DFT results

clean W(110) surface, Mo(CO)6 adsorbed on a full inhibitor layer of trimethoxy(phenyl)silane (bound by SiPh(OMe)3 → SiC9H13O3* + ½ H2; 1.3 per nm²), less one molecule per cell,, 1.48 nm² surface unit cell, gas-phase pressure of 10 Pa by transition-state theory on optB88-vdW//r2SCAN+rVV10 (remark: not checked against measurements; the adsorbed molecule has taken so much charge that it has all but reacted; with estimated vibrations) => common logarithm of the fraction of sites occupied by the intact molecule at equilibrium at 250 °C, disregarding reactions 0.0
amorphous HfO2 with 6.7×10¹⁴ OH/cm², H2O adsorbed on a full inhibitor layer of HCOOH (bound by HCOOH + OH* → CHO2* + H2O; 6.7 per nm²), 1.19 nm² surface unit cell, gas-phase pressure of 10 Pa by transition-state theory on HSE06-D3(BJ)//r2SCAN+rVV10 (remark: r2SCAN+rVV10 missed its lab check on layers' densities and losses; one patch of a glass that a learned potential made) => common logarithm of the fraction of sites occupied by the intact molecule at equilibrium at 250 °C, disregarding reactions -6.8
amorphous SiO2 with 4.1 OH per nm², bis(1-dimethylamino-2-propoxo)nickel adsorbed on a full inhibitor layer of (dimethylamino)trimethylsilane (bound by SiMe3(NMe2) + H* → SiC3H9* + C2H7N; 2.8 per nm²), less one molecule per cell,, 1.45 nm² cell, gas at 10 Pa by transition-state theory on optB88-vdW//r2SCAN+rVV10 (remark: not checked against measurements; one patch of a glass that a learned potential made; the slab has a lower form; with estimated vibrations) => common logarithm of the fraction of sites occupied by the intact molecule at equilibrium at 250 °C, disregarding reactions -4.2
bare Ru(0001), tris(acetylacetonato)ruthenium adsorbed on a full inhibitor layer of acetic acid (bound by AcOH → C2H3O2* + ½ H2; 7.6 per nm²), less one molecule per cell,, 1.57 nm² cell, gas at 10 Pa by transition-state theory on rev-vdW-DF2//r2SCAN+rVV10 (remark: not checked against measurements; with estimated vibrations) => common logarithm of the fraction of sites occupied by the intact molecule at equilibrium at 250 °C, disregarding reactions -7.6